Calculated properties

Formula; Case; Functional; Remark; Shortest Mg(adsorbate)-O(surface) bond length [Å]; Largest change in Mg-C bond length on adsorption [Å]; Largest C-C bond length change, adsorbed minus free molecule [Å]
MgCp2 adsorbed on Si0.5Ge0.5(100), with OH on each dimer's Si and H on its Ge, on alternate sides of the row; undissociated, 0.82 molecules/nm²; r2SCAN+rVV10; one random arrangement of the alloy; 2.19; 0.161; -0.010